| compound | space group | case | method | remark | result |
|---|---|---|---|---|---|
| tetragonal Zr3Ga2 | P4/mbm, No. 127 | - | r2SCAN meta-GGA | - | density 6.86 g/cm³; energy above competing phases -10 meV/atom; cohesive energy 5.17 eV/atom; states at Fermi level 0.66 per eV per atom |
| SrYPd2 | P21/m | - | r2SCAN+rVV10 | - | shear modulus 24 GPa; Young's modulus 64 GPa |
| AuVP2Se6 | P1 | - | r2SCAN+rVV10 | the magnetic order is undecided | largest atomic moment 1.88 μB; magnetisation 0.10 T; lead of parallel spins over the best other order 1 meV per magnetic atom |
| tetragonal Zn2SeS | I-42d, No. 122 | - | a fit to the RPA's screening (on r2SCAN's bands) | - | inverse range of the screening 1.25 Å⁻¹ |
| monoclinic Re7Fe3 | P21, No. 4 | - | r2SCAN meta-GGA | - | largest atomic moment 2.34 μB; magnetisation 0.49 T; size of the spin polarisation at Fermi level 15 %; lead of parallel spins over the best other order 9 meV per magnetic atom |
| Ba3Hf2O7 | I4/mmm | - | an optimally tuned hybrid (PBE-based) | - | tuned share of exact exchange at short range 24.8 %; spread of the Wannier function that it's tuned on 1.73 Å² |
| orthorhombic NaTi2O4 | Pnma, No. 62 | (100) slab | r2SCAN meta-GGA | - | surface energy 0.88 J/m² |
| rhombohedral Na2CaSi4 | R-3m, No. 166 | - | r2SCAN meta-GGA | - | density 1.92 g/cm³; energy above competing phases 41 meV/atom; cohesive energy 3.46 eV/atom; states at Fermi level 0.11 per eV per atom |